Formula & Space group & Case & experiment & Functional & Remark & Result \\
\hline
Ba₀.₅Sr₀.₅Zr₀.₅Sn₀.₅O₃/SrₓPb₁₋ₓSnO₃ (x = 0.5) heterojunction on Ba₀.₅Sr₀.₅Zr₀.₅Sn₀.₅O₃(001) & - & - & - & a dielectric-dependent hybrid with spin–orbit coupling & this method failed a lab check: barrier for electrons & CBO (Sr₀.₅Pb₀.₅SnO₃ relative to Ba₀.₅Sr₀.₅Zr₀.₅Sn₀.₅O₃) -2.50 eV \\
hexagonal MoS₂(0001) covered by hexagonal Ti₂GaC(0001) & - & - & - & r2SCAN+rVV10 with HSE06 band edges & this method failed a lab check: a barrier's change between two metals on one substrate & electron Schottky barrier 0.541 eV; hole Schottky barrier 0.905 eV \\
P63/mmc Ti3Al(10-10) on P21/c ZrO2(110) & - & - & - & r2SCAN+rVV10 with HSE06 band edges & this method failed a lab check: a barrier's change between two metals on one substrate & electron Schottky barrier 1.18 eV; hole Schottky barrier 4.02 eV \\
rhombohedral TlBiS₂(101̄1) on tetragonal SnO₂(100) & - & - & - & r2SCAN+rVV10 & - & work of separation per unit area 0.550 J m⁻²; shortest interatomic distance across the interface 2.60 angstrom; interfacial dipole energy -1.75 eV \\
KTaO₃/SrSnₓTi₁₋ₓO₃ (x = 0.5) heterojunction on SrTiO₃(001) & - & - & - & a dielectric-dependent hybrid with spin–orbit coupling & this method failed a lab check: barrier for electrons & CBO (SrSn₀.₅Ti₀.₅O₃ relative to KTaO₃) 1.33 eV \\
P63mc InN(0001)B on P-3m1 Li2CeN2(0001), fit 2 & - & - & - & r2SCAN+rVV10 with HSE06 band edges & - & VBO (InN relative to Li₂CeN₂) -0.688 eV; CBO (InN relative to Li₂CeN₂) -2.68 eV \\
PtSeS on Mo0.75W0.25Se2 & - & - & - & HSE06 with r2SCAN's spin-orbit shift & - & calculated band gap of Mo₀.₇₅W₀.₂₅Se₂ 1.78 eV; calculated band gap of PtSeS 2.11 eV \\
hexagonal Ti(101̄0) on orthorhombic GeSe(100) & - & - & - & r2SCAN+rVV10 & - & shortest interatomic distance across the interface 2.47 angstrom; interfacial dipole energy -0.618 eV \\
orthorhombic CoLuC₂ & Amm2, No. 38 & - & - & r2SCAN+rVV10 & - & W_adh with MgO(001) (DFT, r²SCAN+rVV10) 0.94 J m⁻²; adhesion-to-cohesion ratio for contact with MgO(001) at the r²SCAN-rVV10 level 0.19 \\
hexagonal CrSb(0001) on tetragonal Ir₃Si(110) & - & - & - & r2SCAN+rVV10 & - & work of separation per unit area 4.02 J m⁻²; shortest interatomic distance across the interface 2.35 angstrom; work function difference (CrSb minus Ir₃Si) -1.81 eV \\
orthorhombic SrSi₆N₈(100) on SnSe(010) [Cmcm] & - & - & - & r2SCAN+rVV10 & - & work of separation per unit area 0.707 J m⁻²; shortest interatomic distance across the interface 2.11 angstrom; interfacial dipole energy 0.399 eV \\
P-6m2 NbN(10-10) on P21/m Zn3Mo2O9(001) & - & - & - & r2SCAN+rVV10 & this method failed a lab check: work of separation & work of separation per unit area 0.904 J m⁻² \\
Ag(111)/HfO₂(110) (polar orthorhombic hafnia type) interface & - & - & - & r2SCAN+rVV10 with HSE06 band edges & - & electron Schottky barrier 2.95 eV \\
hexagonal NbN(101̄2) on wurtz-stannite AgCd₂GaS₄(100) & - & - & - & r2SCAN+rVV10 & - & shortest interatomic distance across the interface 2.42 angstrom; interfacial dipole energy -0.761 eV \\
tetragonal ordered Mg₀.₂₅Cd₀.₂₅Zn₀.₅S & I4̄2m, No. 121 & - & - & DFT (r2SCAN) & - & ΔEf -1.09 eV/atom \\
hexagonal Ta₂Hf₃Ge₃ & P6₃/mcm, No. 193 & pair: Hf Ta & - & PET-MAD, in a cluster expansion on structures that the potential relaxed and DFT didn't & - & order–disorder transition temperature from an MLIP-based cluster expansion 2810 K; proportion of antisites at 1000 K predicted by a cluster expansion of machine learning interatomic potential energies 1.9 %; E_ord (MLIP-CE) 101 meV atom⁻¹ \\
face-centered cubic Au(111) on rhombohedral RbHoS₂(0001), coincidence cell 2 & - & - & - & r2SCAN+rVV10 & - & shortest interatomic distance across the interface 3.43 angstrom; interfacial dipole energy 3.31 eV \\
R-3m NaScO2(0001) on Pn-3m Cu2O(111) & - & - & - & r2SCAN+rVV10 with HSE06 band edges & - & VBO (NaScO₂ relative to Cu₂O) 0.783 eV; CBO (NaScO₂ relative to Cu₂O) 4.62 eV \\
GaSb/AlSb heterojunction on InAs(001) & - & - & the interface of GaSb with AlSb: conduction band offset = 0.49 eV (AlSb's edge is the higher), valence band offset = 0.4 eV (in size, superlattice, photoemission) & HSE06 with spin–orbit coupling & - & CBO (AlSb relative to GaSb) 0.361 eV; VBO (GaSb relative to AlSb) 0.449 eV; calculated band gap of GaSb 0.610 eV; calculated band gap of AlSb 1.42 eV \\
orthorhombic Nb₅B₆(010) on tetragonal LuVO₄(110) & - & - & - & r2SCAN+rVV10 & - & shortest interatomic distance across the interface 1.99 angstrom; interfacial dipole energy -0.755 eV \\
cubic KBr(100) covered by cubic TaN(100) & - & - & - & r2SCAN+rVV10 with HSE06 band edges & this method failed a lab check: a barrier's change between two metals on one substrate & electron Schottky barrier 1.38 eV; hole Schottky barrier 4.13 eV \\
P63/mmc Na3P(10-11) on P213 RuSi(100) & - & - & - & r2SCAN+rVV10 & - & work of separation per unit area 1.38 J m⁻²; shortest interatomic distance across the interface 2.36 angstrom; interfacial dipole energy -3.15 eV \\
1L WSSe (Se side down)/As(0001) & - & - & - & r2SCAN+rVV10 & - & unrelaxed work of adhesion 0.258 J m⁻²; interfacial separation d_int 3.64 angstrom; WF of the contact 4.34 eV; vacuum level with the sheet relative to that without it 0.638 eV \\
Fd-3m La2Zr2O7(110) on Pm-3m CsPbCl3(110) & - & - & - & r2SCAN+rVV10 & - & work of separation per unit area 0.540 J m⁻²; shortest interatomic distance across the interface 2.19 angstrom; interfacial dipole energy -0.288 eV \\